A C atom (in C8H24N4Ta; bonded to 3 H and N; one of 8 alike) of the adsorbed product of the step O-H* + Ta(NMe2)5 → O-Ta(NMe2)4* + HNMe2 on hydroxylated α-Al2O3(0001) (15.3 bridging OH/nm²) (surface coverage 0.73 nm⁻²) was studied in PBEsol ΔSCF on r²SCAN+rVV10 geometries (remark: its lab check passed, but had no case like this; the product may have lower forms), where its core-level C 1s binding energy (from the vacuum level of the adsorbate-free surface, calibrated to one measured line) equals 289.41 eV.

An In atom (bonded to 5 O; to 6 O without the defect; 2.73 Å from the defect) at an O vacancy holding two H (charge +2; as one H on metal and a hydroxyl; the missing O was bonded to 2 In and 1 Zn; nearest metals In at 2.0 Å, In at 2.3 Å, Zn at 2.7 Å, Ga at 3.4 Å and Ga at 3.6 Å) in InGaZnO4 in the amorphous state was studied in r2SCAN (remark: such values missed their lab check, which had only other elements; a learned potential made the glass; the structure isn't a minimum in HSE06), where its quadrupole coupling C_Q of ¹¹⁵In equals 119 MHz and its field-gradient asymmetry η equals 0.72.

the reaction ZrCl4(g) + SiH2Cl2(g) → Zr(SiHCl2)Cl3(g) + HCl(g) was studied in ωB97M-V//ωB97X-D3(BJ) (remark: not checked against measurements), where its activation enthalpy at 298 K (from separated reactants, singlet path) equals 189.9 kJ/mol.

an O vacancy near the interface of Hf0.5Zr0.5O2 on SiO2 on Si(001) (1.7 Å into the amorphous SiO2 from interface 3, the second interface of SiO2 with Hf0.5Zr0.5O2, at a site bonded to 2 Si, Fermi level at the VBM of Si, against O2 molecules) was studied in HSE06 (remark: one site in one model; not checked against measurements), where its formation energy (charge +1) equals 6.66 eV and its formation energy (charge 0) equals 5.76 eV.